First-principles data

Within LAK ΔSCF on r2SCAN geometries, an Al atom (bonded to 5 O at 1.81 to 1.94 Å; 2.3 Å from the defect's centre; 3.4 Å into the amorphous Al2O3 from the electrode's outer plane) at an O vacancy (3.8 Å into the amorphous Al2O3 from the electrode's outer plane) in a stack of amorphous Al2O3 between W(110) electrodes with 6.2 more O per nm² (remark: atoms' shifts narrowly missed their lab check; one small model of the interface; the stack has a lower, rebuilt form; includes a wider rearrangement of the stack; a lower structure may be missing; a final state screened by an electron from the metal, up to 1 eV under the poorly screened one; the oxide's binding energies are probably too high) is found to have an Al 2p core-electron binding energy (CEBE) from the Fermi level, with one-line calibration to experiment of 76.09 eV.